| compound | space group | case | method | result |
|---|---|---|---|---|
| Zr2Fe | I4/mcm | (101) surface, 10.4 Å film | GGA-PBEsol | surface formation energy 2.01 J/m² |
| BiAgTeCl2 | Cmcm, #63 | - | DFT-LDA | calculated energy gap 1.64 eV |